Calculated properties

- LiBC (lithium borocarbide) [P63/mmc], (11-20)-oriented surface, 6.9 Å film: DFT (LDA) (remark: doubtful: it includes the strain energy of another functional's geometry) surface energy 3.1 J/m2
- TiAl (titanium aluminide) [C2/m], (010)-oriented surface, 4.4 Å film: DFT-PBE (remark: doubtful: it includes the strain energy of another functional's geometry) surface energy 1.9 J/m2
- GaAl2Bi3 (010) [Imm2], 6.7 Å film: DFT-r2SCAN surface energy 0.5 J/m2
- ZrSi2 (zirconium disilicide) [Cmcm], (001)-oriented surface, 3.7 Å film: PET-OMat-S (machine-learned potential) surface energy 1.5 J/m2
- WTiC2 [R-3m], (11-20) surface, 6.1 Å film: DFT-r2SCAN (remark: doubtful: it includes the strain energy of another functional's geometry) surface energy 3.2 J/m2
- CoAgCu (110) [I4mm], 7.4 Å film: DFT (LDA) surface energy 1.7 J/m2
- Na2ZnGeO4 (010) [C2/m], 4.5 Å film: SevenNet-l3i5 (machine-learned potential) surface energy 0.9 J/m2
- MoAl5 [P6322], (10-10) surface, 8.5 Å film: DFT-PBEsol surface energy 2.1 J/m2
- ZnZrO3 (zinc zirconate) [R3c], (11-20)-oriented surface, 5.3 Å film: DFT-PBEsol surface energy 1.3 J/m2
- B4N3P (010) [Cm], 4.1 Å film: MS2 (remark: doubtful: it includes the strain energy of another functional's geometry) surface energy 1.1 J/m2
- InGaAsP [Pmc21], (010) surface, 21.5 Å film: DFT-PBE surface energy 0.5 J/m2
- chalcopyrite silver aluminum telluride (110), 6.6 Å film: PET-MAD-S 1.6+D3(BJ) (machine-learned potential) surface energy 0.4 J/m2
- cotunnite-type thorium disulfide (001), 12.8 Å film: r2SCAN+D3(BJ) (remark: doubtful: it includes the strain energy of another functional's geometry) surface energy 0.9 J/m2
- Sc2InGaN4 (010) [P21/m], 7.9 Å film: DFT-PBEsol surface energy 2.2 J/m2
- HfSnO4 [Cmmm], (100) surface, 13.6 Å film: DFT-PBE (remark: doubtful: it includes the strain energy of another functional's geometry) surface energy 0.9 J/m2
- FeB-type titanium monosilicide (100) [Pnma], 13.1 Å film: DFT-PBE surface energy 2.3 J/m2
- MoGe2 (molybdenum digermanide) [Pnma], (001)-oriented surface, 17.1 Å film: MACE-MPA-0 (machine-learned potential) surface energy 2.0 J/m2
- RbGaF4 (100) [I-4m2], 7.4 Å film: DFT (LDA) surface energy 0.1 J/m2
- PdAg3 (11-20) [P-6m2], 7.1 Å film: EAM (force field) surface energy 1.2 J/m2
- CuZn2As2O8 [P-1], (001) surface, 18.8 Å film: r2SCAN+D3(BJ) (remark: doubtful: it includes the strain energy of another functional's geometry) surface energy 0.5 J/m2
- Li3Bi (lithium bismuthide) [P63/mmc], (0001)-oriented surface, 12.7 Å film: DFT-PBEsol surface energy 0.4 J/m2
- CuSn4 [Ccce], (110) surface, 5.6 Å film: DFT-PBE (remark: doubtful: it includes the strain energy of another functional's geometry) surface energy 0.3 J/m2
- tetragonal double perovskite Sr2GaSbO6 (100), 8.3 Å film: DFT-PBEsol surface energy 1.2 J/m2
- NiCuAl2 (110) [P4/mmm], 8.2 Å film: WC (remark: doubtful: it includes the strain energy of another functional's geometry) surface energy 1.4 J/m2